At the HSE06 ΔSCF on r²SCAN+rVV10 geometries level, a C atom (bonded to 2 H and C, and to Hf of the surface; one of 2 alike) of intact adsorbed C2H4 on bare monoclinic HfO2(-111) (coverage 0.76 per nm²) (remark: not checked against measurements) shows a core-level C 1s binding-energy shift (relative to C bonded to 2 H and C in gaseous C2H4) of -0.65 eV. According to RPBE ΔSCF on r²SCAN+rVV10 geometries, a C atom (bonded to 3 H and C; one of 3 alike) of intact adsorbed (2,4-dimethylpentadienyl)(ethylcyclopentadienyl)ruthenium on (0001) face of ruthenium with 25% of its hcp hollows filled by oxygen in a 2×2 superstructure (areal coverage of 0.99 per square nanometer) (remark: not checked against measurements; the hole is probably overscreened in this small cell) has a core-level C 1s binding-energy shift (relative to C bonded to 3 H and C in gaseous Ru(EtCp)(dmpd), 1.51 Å from its heavy neighbour, after adding the adsorbate-free surface's work function) of -0.27 eV. According to PBEsol ΔSCF on r²SCAN+rVV10 geometries, a C atom (in C3H9Si; bonded to 3 H and Si; one of 3 alike) of the adsorbed product of the step N-H* + SiMe3Cl → N-SiMe3* + HCl on β-Si₃N₄(0001) termination carrying 6.0 NH₂ + 6.0 NH per nm² (areal coverage of 0.67 per square nanometer) (remark: not checked against measurements; the product may have lower forms) has a core-level C 1s binding-energy shift (relative to C bonded to 3 H and Si in gaseous SiMe3Cl) of -1.73 eV. According to RPBE ΔSCF on r²SCAN+rVV10 geometries, a C atom (bonded to 3 H and Al, and to Mo of the surface) of intact adsorbed AlMe3 on O(2×1)/Mo(110) with threefold-hollow adsorption at θ_O = 0.5 (areal coverage of 0.89 per square nanometer) (remark: not checked against measurements; at best metastable, as a reacted form is lower) has a core-level C 1s binding-energy shift (relative to C bonded to 3 H and Al in gaseous AlMe3, after adding the adsorbate-free surface's work function) of -1.12 eV. According to PBEsol ΔSCF on r²SCAN+rVV10 geometries, a C atom (in C8H25N4Zr; bonded to 3 H and N; one of 8 alike) of reacted Zr(NMe2)4 (turned into C8H25N4Zr (with H from the slab, on O)) on Si(100)-(2×1) with every dimer capped by one OH and one H, the OH groups aligned on one side of the row (areal coverage of 0.85 per square nanometer) (remark: not checked against measurements; other products may be lower) has a core-level C 1s binding-energy shift (relative to C bonded to 3 H and N in gaseous Zr(NMe2)4) of -0.85 eV. At the RPBE ΔSCF on r²SCAN+rVV10 geometries level, a C atom (bonded to 2 H and 2 C; one of 2 alike) of intact adsorbed BuSH on bare NiAl(110) (coverage 1.08 per nm²) (remark: not checked against measurements; the hole is probably overscreened in this small cell) shows a core-level C 1s binding-energy shift (relative to C bonded to 2 H and 2 C in gaseous BuSH, 1.52 and 1.53 Å from its heavy neighbours, after adding the adsorbate-free surface's work function) of -0.84 eV. According to RPBE ΔSCF on r²SCAN+rVV10 geometries, a C atom (in C6H19N2Si, which has no bond to the surface; bonded to 3 H and N; C-N 1.46 Å) of reacted SiMe2(NMe2)2 (turned into C6H19N2Si (with H from the slab, with no bond to the surface)) on O-terminated TiN(111) (1 ML of O on the sites of the next N layer, with H on one third of the O atoms) (areal coverage of 1.08 per square nanometer) (remark: not checked against measurements; an idealized termination; other products may be lower; the hole is probably overscreened in this small cell; a charge-transfer final state, so the main line may lie higher) has a core-level C 1s binding-energy shift (relative to C bonded to 3 H and N in gaseous SiMe2(NMe2)2, after adding the adsorbate-free surface's work function) of -0.57 eV. At the HSE06 ΔSCF on r²SCAN geometries level, C on O's site next to Ge on Al's site in α-Al2O3 (R-3c) (charge -1, atom: C with 1 Ge at 1.78 Å and 3 Al at 1.86 to 1.93 Å, part of the defect) (remark: such values missed their lab check) shows a core-level C 1s binding-energy shift (relative to C on Al's site at charge +1) of -12.78 eV. According to r²SCAN ΔSCF on r²SCAN+rVV10 geometries, a C atom (in C2H5; bonded to 3 H and C; one of 2 alike) of reacted GaEt3 (split into C2H5Ga (on Ir and O), C2H5 (on O) and C2H5 (on Ir)) on Ir(111) surface with a 1/4 ML (2×2) oxygen overlayer in fcc hollow sites (areal coverage of 0.98 per square nanometer) (remark: not checked against measurements; other products may be lower) has a core-level C 1s binding-energy shift (relative to C bonded to 3 H and C in gaseous GaEt3, after adding the adsorbate-free surface's work function) of -1.15 eV, an initial-state part of the C 1s shift (relative to C bonded to 3 H and C in gaseous GaEt3, after adding the adsorbate-free surface's work function) of 1.04 eV and a final-state (screening) part of the C 1s shift (relative to C bonded to 3 H and C in gaseous GaEt3, after adding the adsorbate-free surface's work function) of -2.19 eV. At the RPBE ΔSCF on r²SCAN+rVV10 geometries level, a C atom (bonded to O, and to Al of the surface) of intact adsorbed CO on pristine aluminum (111) substrate (areal coverage of 0.91 per square nanometer) (remark: not checked against measurements) shows a core-level C 1s binding-energy shift (relative to C bonded to O in gaseous CO, after adding the adsorbate-free surface's work function) of -6.53 eV. At the RPBE ΔSCF on r²SCAN+rVV10 geometries level, a C atom (bonded to H, 2 C and Mg; one of 5 alike) of intact adsorbed MgCp2 on pristine rhodium (111) substrate (areal coverage of 1.01 per square nanometer) (remark: not checked against measurements; partly dissociated, with a bond stretched by over 18%; at best metastable, as a reacted form is lower; a charge-transfer final state, so the main line may lie higher) shows a core-level C 1s binding-energy shift (relative to C bonded to H, 2 C and Mg in gaseous MgCp2, after adding the adsorbate-free surface's work function) of -0.60 eV. According to r²SCAN ΔSCF on r²SCAN+rVV10 geometries, a C atom (bonded to 2 O and C, and to Si of the surface) of intact adsorbed EtCOOH on bare NiSi(010), in the setting Pnma, whose b is the shortest axis (coverage 0.89 per nm²) (remark: not checked against measurements; the thin slab distorts; the surface is metastable, as it has a lower form; at best metastable, as a reacted form is lower; a bond of the surface opens) has a core-level C 1s binding-energy shift (relative to C bonded to 2 O and C in gaseous EtCOOH, after adding the adsorbate-free surface's work function) of -3.56 eV, an initial-state part of the C 1s shift (relative to C bonded to 2 O and C in gaseous EtCOOH, after adding the adsorbate-free surface's work function) of 0.07 eV and a final-state (screening) part of the C 1s shift (relative to C bonded to 2 O and C in gaseous EtCOOH, after adding the adsorbate-free surface's work function) of -3.63 eV. At the RPBE ΔSCF on r²SCAN+rVV10 geometries level, a C atom (in CH3; bonded to 3 H, and to 3 W of the surface) of the adsorbed product of the step SiMe3* → SiMe2* + Me* (earlier: SiMe3(NMe2) dissociates at its bond to NMe2) on pristine tungsten (110) substrate (areal coverage of 0.88 per square nanometer) (remark: not checked against measurements; the product may have lower forms) shows a core-level C 1s binding-energy shift (relative to C bonded to 3 H and Si in gaseous SiMe3(NMe2), after adding the adsorbate-free surface's work function) of -0.42 eV. According to HSE06 ΔSCF on r²SCAN geometries, the F-C pair (FC–CSi) in 4H-silicon carbide (4H polytype, charge +3, on the Si site with 4 C at 1.88 to 1.89 Å and the C site with 4 Si at 1.88 to 1.90 Å, atom: C with 3 C at 1.52 to 1.53 Å, part of the defect) (remark: such values missed their lab check) has a core-level C 1s binding-energy shift (relative to the mean over C's sites in the perfect crystal) of 4.63 eV. According to r²SCAN ΔSCF on r²SCAN+rVV10 geometries, a C atom (in C2H5N; bonded to 3 H and N) of reacted Ta(NMe2)5 (split into C8H24N4Ta (on Al and Ru), C2H5N (on Al and Ru) and H (on Ru)) on bare RuAl(110) (coverage 1.00 per nm²) (remark: not checked against measurements; other products may be lower) has a core-level C 1s binding-energy shift (relative to C bonded to 3 H and N in gaseous Ta(NMe2)5, after adding the adsorbate-free surface's work function) of -0.08 eV, an initial-state part of the C 1s shift (relative to C bonded to 3 H and N in gaseous Ta(NMe2)5, after adding the adsorbate-free surface's work function) of 2.29 eV and a final-state (screening) part of the C 1s shift (relative to C bonded to 3 H and N in gaseous Ta(NMe2)5, after adding the adsorbate-free surface's work function) of -2.37 eV. According to HSE06 ΔSCF on r²SCAN+rVV10 geometries, a C atom (in a molecule with no bond to the surface; bonded to 3 C and Ru; one of 3 alike) of intact adsorbed (2,4-dimethylpentadienyl)(ethylcyclopentadienyl)ruthenium on amorphous SiO2 with 4.1 OH per nm² (coverage 0.69 per nm²) (remark: not checked against measurements; one small patch, and a learned potential made the glass; the surface is metastable, as it has a lower form) has a core-level C 1s binding-energy shift (relative to C bonded to 3 C and Ru in gaseous Ru(EtCp)(dmpd), 1.43, 1.43, 1.50 and 2.15 Å from its heavy neighbours) of 0.20 eV. At the RPBE ΔSCF on r²SCAN+rVV10 geometries level, a C atom (bonded to H and 2 C, and to Co of the surface; C-C 1.43 to 1.44 Å, C-surface Co 2.39 Å) of intact adsorbed aniline on pristine cobalt (0001) substrate (areal coverage of 1.19 per square nanometer) (remark: not checked against measurements) shows a core-level C 1s binding-energy shift (relative to C bonded to H and 2 C in gaseous aniline, 1.39 and 1.39 Å from its heavy neighbours, after adding the adsorbate-free surface's work function) of -0.43 eV. According to PBEsol ΔSCF on r²SCAN+rVV10 geometries, a C atom (in C5H5Ru; bonded to H, 2 C and Ru; one of 5 alike) of the adsorbed product of the step RuCp2 → Ru(C5H5)* + C5H5* on pristine copper (111) substrate (areal coverage of 1.14 per square nanometer) (remark: not checked against measurements; the product may have lower forms) has a core-level C 1s binding-energy shift (relative to C bonded to H, 2 C and Ru in gaseous RuCp2, after adding the adsorbate-free surface's work function) of -0.70 eV. At the r²SCAN ΔSCF on r²SCAN+rVV10 geometries level, a C atom (in C2H6N; bonded to 3 H and N; one of 2 alike) of the adsorbed product of the step SiMe3(NMe2) → SiMe3* + NMe2* on bare InP(110) (coverage 0.68 per nm²) (remark: not checked against measurements; the product may have lower forms) shows a core-level C 1s binding-energy shift (relative to C bonded to 3 H and N in gaseous SiMe3(NMe2)) of -1.57 eV, an initial-state part of the C 1s shift (relative to C bonded to 3 H and N in gaseous SiMe3(NMe2)) of 0.01 eV and a final-state (screening) part of the C 1s shift (relative to C bonded to 3 H and N in gaseous SiMe3(NMe2)) of -1.58 eV. According to PBEsol ΔSCF on r²SCAN+rVV10 geometries, a C atom (in C9H24HfN3; bonded to 2 H, N and C; one of 3 alike) of the adsorbed product of the step O-H* + Hf(NEtMe)4 → O-Hf(NEtMe)3* + HNEtMe on hydroxylated monoclinic ZrO2(-111), with 4.5 bridging OH per nm² (coverage 0.75 per nm²) (remark: not checked against measurements; the product may have lower forms) has a core-level C 1s binding-energy shift (relative to C bonded to 2 H, N and C in gaseous Hf(NEtMe)4) of -0.71 eV. At the PBEsol ΔSCF on r²SCAN+rVV10 geometries level, a C atom (in C4H13N2OTi; bonded to 3 H and N; one of 4 alike) of the adsorbed product of the step O-Ti(NMe2)3* + H2O → O-Ti(NMe2)2(OH)* + HNMe2 (earlier: Ti(NMe2)4 binds at O-H and loses NMe2 as HNMe2) on OH-terminated anatase TiO₂(001) (4.7 terminal OH nm⁻²) (areal coverage of 0.78 per square nanometer) (remark: not checked against measurements; the real surface's full reconstruction is left out; the product may have lower forms) shows a core-level C 1s binding-energy shift (relative to C bonded to 3 H and N in gaseous Ti(NMe2)4) of -0.06 eV. According to RPBE ΔSCF on r²SCAN+rVV10 geometries, a C atom (bonded to 3 H and C; one of 2 alike) of intact adsorbed AlMe2(OiPr) on clean C54-TiSi₂(001) slab (areal coverage of 0.64 per square nanometer) (remark: not checked against measurements; the thin slab distorts; the surface is metastable, as it has a lower form; a bond of the surface opens) has a core-level C 1s binding-energy shift (relative to C bonded to 3 H and C in gaseous AlMe2(OiPr), after adding the adsorbate-free surface's work function) of -1.39 eV. According to PBEsol ΔSCF on HSE06 geometries, a C atom (bonded to 1 C at 1.47 Å and 3 Si at 1.83 to 1.92 Å; bonded to the added C; 3.4 Å into the 4H-SiC from the interface at the C face (000-1) of 4H-SiC) at interstitial C (charge -1; spin moment 1 μB; 2.2 Å into the 4H-SiC from the interface at the C face (000-1) of 4H-SiC) in a stack of SiO₂/4H-SiC (polar faces) (remark: atoms' shifts narrowly missed their lab check; one small model of the interface; the mean of any spin-split line) has a core-level C 1s binding-energy shift (relative to the same atom without the defect) of -0.34 eV. According to r²SCAN ΔSCF on r²SCAN+rVV10 geometries, a C atom (in C2H7Si; bonded to 3 H and Si; one of 2 alike) of reacted SiHMe3 (split into C2H7Si (on Al and N) and CH3 (on Al)) on clean (101̄0)-oriented AlN surface (areal coverage of 1.08 per square nanometer) (remark: not checked against measurements; other products may be lower) has a core-level C 1s binding-energy shift (relative to C bonded to 3 H and Si in gaseous SiHMe3) of -0.76 eV, an initial-state part of the C 1s shift (relative to C bonded to 3 H and Si in gaseous SiHMe3) of 0.55 eV and a final-state (screening) part of the C 1s shift (relative to C bonded to 3 H and Si in gaseous SiHMe3) of -1.31 eV.